Calculated properties

Sr2InSbS5 (space group Cmc2_1) by r²SCAN+rVV10 shifted to the HSE06 gap -> n_a(589 nm) 3.06, refractive index along the b axis at 589 nm 2.76, refractive index n in the crystallographic c direction at λ = 589 nm 2.98
CaFe2O4 (space group Cmcm) by HSE06 -> calculated band gap E_g 2.99 eV [experiment: CaFe2O4 (orthorhombic, Pnma): band gap 1.9 eV]
Ti3SiC (space group Cmcm) by r²SCAN -> ΔE_f -0.87 eV/atom
Ta2Nb5Ga (space group I4/mmm) by r²SCAN -> interband contribution to ε_2 at 3 eV 16, interband contribution to ε_2 at 5 eV 16
Ag4AuZn8 (space group Pmm2) by r²SCAN -> density of states at the Fermi level with spin-orbit coupling 0.21 per eV per atom
Ca2RhSnGe (space group C2/m) by r²SCAN -> ω_p 3.14 eV, r.m.s. Fermi speed 4.07 ×10⁵ m/s, resistivity–mean free path product (ρλ) 22.1 ×10⁻¹⁶ Ω m², lowest Drude plasma frequency 2.35 eV, highest plasma frequency ω_p in any direction 3.95 eV, resistivity × MFP along the best axis 14.8 ×10⁻¹⁶ Ω m²
marcasite-type MnSb2 (space group Pnnm) by r²SCAN -> DOS(E_F) 0.36 per eV per atom
Cr3Rh2Ir3 (space group Immm) by r²SCAN -> CIELAB lightness L* 83, CIE a* 2, CIELAB yellow-blue coordinate b* -2, chroma in the CIE L*a*b* colour space 2
CaAg3In2 (space group P6_3/mmc) by r²SCAN -> average QTAIM charge of Ca 1.40 e, average QTAIM charge of Ag -0.55 e, average QTAIM charge of In 0.12 e
Ag2Cu2F5 (space group Cm) by r²SCAN -> ΔE_f -1.38 eV/atom
CoRhPt2 (space group Cmmm) by r²SCAN -> average interband ε₂ between 800 and 2500 nm 57
HfNbRu2 (space group P4/mmm) by r²SCAN -> ΔE_f -0.53 eV/atom
Pd2OF3 (space group Pm) by r²SCAN -> C46 1.7 GPa
YScZn6 (space group P4/mmm) by r²SCAN -> CIELAB lightness L* 78, CIE a* -1, CIELAB yellow-blue coordinate b* -2, chroma in the CIE L*a*b* colour space 3
Rb3SnBiSb2 (space group Cm) by r²SCAN+rVV10 -> V_zz(Sn) -15.8 ×10²¹ V/m², quadrupole asymmetry parameter for tin 0.34, V_zz(Bi) -55.8 ×10²¹ V/m², quadrupole asymmetry parameter for bismuth 0.35, unsigned quadrupole coupling constant (QCC) of Bi 569 MHz, highest NQR transition frequency for Bi 93.9 MHz
HfZrO (space group P2_1/c) by r²SCAN -> ΔE_f -1.92 eV/atom